MgCrBr6 (space group R-3) by MS-PBEl -> DOS within ~0.2 eV of EF 0.535 states/eV per atom, spin polarization ratio near the Fermi energy 86.91 %, maximum spin magnetic moment on a single atom 2.763 Bohr magnetons